Calculated properties

Formula, Space group, Functional, Magnetic moment [μB/atom]
O4 Ti1 V1, P-42_1m, WC, 0.17